Computed values

- tetragonal silver tetraiodomercurate [P4̄2m]: r2SCAN+rVV10 energy of formation -0.3 eV/atom
- orthorhombic Bi₂TeSe₂ [Pnma]: r2SCAN+rVV10 energy of formation -0.3 eV/atom; vs observed: Bi2TeSe2 (R-3m): formation enthalpy = -0.265 eV/atom
- Y6Ga2Al [Immm]: r2SCAN meta-GGA energy of formation -0.5 eV/atom
- orthorhombic molybdenum digermanide: vdW-DF-cx energy of formation -0.2 eV/atom
- CsI2F [P4/mmm]: r2SCAN+rVV10 energy of formation -1.5 eV/atom
- orthorhombic BiTiNbO₆ [Pna2₁]: HSEsol energy of formation -2.6 eV/atom
- orthorhombic Fe₂Co₃Al [Cmmm]: r2SCAN meta-GGA energy of formation -0.3 eV/atom
- monoclinic Hf₅Ge₄ [P2₁/c]: r2SCAN meta-GGA energy of formation -0.8 eV/atom